Within HSE06, hexagonal V4GaSnC2 (P-6m2) is found to have a ΔEf of -0.51 eV/atom.